Computed values

Calculations on a C dangling bond (backed by three Si) near the interface of nitrided SiO2 on 4H-SiC(11-20) (4H-SiC side, 0.8 Å from interface no. 2) with HSE06 (remark: one site in one model; this method failed its lab check) yield a vertical 0 → -1 trap level referenced to the VBM of 4H-SiC of 2.37 eV, an E(q = -1, geometry of q = 0) − E(q = -1, relaxed geometry) of 0.64 eV, a vertical -1 → 0 trap level referenced to the VBM of 4H-SiC of 1.08 eV, an E(q = 0, geometry of q = -1) − E(q = 0, relaxed geometry) of 0.65 eV and a mass-weighted structural difference between the equilibrium geometries in charge states 0 and -1 of 1.3 amu^½ Å.